Calculated properties

monoclinic ZrO2 (P21/c) alloyed with Ge and Ce at 3.12% and 3.12% of the metal sites, respectively, stress-free, one quasi-random Zr30GeCeO64 cell; r²SCAN+rVV10; lattice angle β 99.0 degrees; average volume per cation 35.30 Å³